First-principles data

* TiMo3Ga2C2 (P3m1, #156), V(Ga)^0 (next to 6 Ga and 6 Mo), 32 atoms per supercell, pure elements as reference: SevenNet-l3i5 (machine-learned potential) energy of formation 1.90 eV
* TiPd4 (I4/m), neutral Ti vacancy, 30-atom cell, Pd-rich: BEEF-vdW (remark: doubtful: it includes the strain energy of another functional's geometry) energy of formation 0.59 eV
* SnGe2Si4 (Imm2, #44), V(Sn)^0 (next to 2 Ge and 2 Si), 28 atoms per supercell, pure elements as reference: vdW-DF2 (remark: doubtful: it includes the strain energy of another functional's geometry) energy of formation 1.02 eV
* GaAlNP (P3m1), neutral P-on-N antisite, 36-atom cell, from the pure elements: PET-OMAD-S (machine-learned potential) energy of formation 0.13 eV
* MgCdZnO3 (P2/m, #10), V(Zn)^0 (site 1 of 2), 24 atoms per supercell, pure elements as reference: r²SCAN-L (remark: doubtful: it includes the strain energy of another functional's geometry) energy of formation 3.55 eV
* BaN3Cl (P21/m, #11), N(Cl)^0, 30 atoms per supercell, pure elements as reference: HSE energy of formation 6.61 eV
* NbCuSe2 (P63mc, #186), H(i)^0, 32 atoms per supercell, pure elements as reference: GGA-PBEsol energy of formation 0.49 eV
* Y2SnC (R-3m, #166), H(i)^0, 28 atoms per supercell, pure elements as reference: SCAN+rVV10 (remark: doubtful: it includes the strain energy of another functional's geometry) energy of formation -0.32 eV
* Nb10Si7 (P-31m), neutral Nb interstitial, 34-atom cell, Nb-rich: r²SCAN energy of formation 3.11 eV
* Al2B2P3Sb (R3m, #160), Sb(P)^0 (site 3 of 3), 32 atoms per supercell, pure elements as reference: MACE-MPA-0 (machine-learned potential) energy of formation 0.45 eV
* ZrTaV4 (F-43m), neutral V vacancy, 24-atom cell, from the pure elements: GGA-PBEsol energy of formation 2.29 eV
* TlCdSb (Pnma, #62), Cd(Tl)^0, 24 atoms per supercell, pure elements as reference: OFR2 (remark: doubtful: it includes the strain energy of another functional's geometry) energy of formation 0.67 eV
* Sr4Zn3Ge (Pmm2, #25), Zn(i)^0, 32 atoms per supercell, pure elements as reference: r²SCAN+D3(BJ)-ATM energy of formation 0.54 eV
* Ag11CuSn3Sb (Pmm2), neutral Ag interstitial, 32-atom cell, from the pure elements: BEEF-vdW (remark: doubtful: it includes the strain energy of another functional's geometry) energy of formation 2.37 eV
* Zn6S5Se (P31m, #157), V(Zn)^0 (site 1 of 3), 36 atoms per supercell, pure elements as reference: MACE-MPA-0 (machine-learned potential) energy of formation 3.15 eV
* MgScNi4 (F-43m, #216), Sc(Ni)^0, 24 atoms per supercell, pure elements as reference: GGA-PBEsol energy of formation 1.03 eV
* Tl6SBr4 (P4/mnc, #128), V(S)^0, 44 atoms per supercell, pure elements as reference: SevenNet-0 (machine-learned potential) energy of formation 1.04 eV
* Hf2Ta5MoC6 (P1, #1), Mo(Hf)^0 (site 2 of 2), 28 atoms per supercell, pure elements as reference: MACE-MPA-0 (machine-learned potential) energy of formation 1.24 eV
* BaZn2AlGe (I4mm, #107), V(Ge)^0, 25 atoms per supercell, pure elements as reference: GGA-PBEsol (remark: doubtful) energy of formation 2.03 eV
* Sc4NiCu2Ga (R-3m), neutral Ni-on-Ga antisite, 32-atom cell, from the pure elements: DFT-LDA (remark: doubtful: it includes the strain energy of another functional's geometry) energy of formation 0.77 eV
* YSc2Zn (P4mm, #99), H(i)^0, 32 atoms per supercell, pure elements as reference: r²SCAN energy of formation -1.20 eV
* FrAgF5 (C2/m, #12), Cu(i)^0, 28 atoms per supercell, pure elements as reference: r²SCAN+SOC (remark: doubtful: it includes the strain energy of another functional's geometry) energy of formation -2.01 eV
* ScTiPd2 (P4/mmm, #123), V(Sc)^0, 32 atoms per supercell, pure elements as reference: r²SCAN+rVV10+SOC (remark: doubtful: it includes the strain energy of another functional's geometry) energy of formation 1.74 eV
* InGa2AlP4 (P1, #1), In(Al)^0, 48 atoms per supercell, pure elements as reference: HSE (remark: doubtful: it includes the strain energy of another functional's geometry) energy of formation 0.89 eV